Formula; Space group; Functional; Remark; Enthalpy of mixing ΔH_mix from the C222 end members Cs2Na2TiTe4 and Rb2Na2TiTe4 [meV atom⁻¹]
monoclinic TiNa2RbCsTe4; P2, monoclinic; HISS; doubtful: it includes the strain energy of another functional's geometry; -1.830